Calculated properties

r2SCAN+rVV10 gives wurtzite Al0.75Sc0.25N alloyed with Ca and Hf at 4.17% and 4.17% of the cation sites, respectively (stress-free, one quasi-random Al32Sc12Hf2Ca2N48 cell) an average AIM (Bader) charge of Al of 2.49 e, an average AIM (Bader) charge of Hf of 2.32 e, an average AIM (Bader) charge of Sc of 1.88 e, an average AIM (Bader) charge of Ca of 1.43 e and an average AIM (Bader) charge of N of -2.29 e.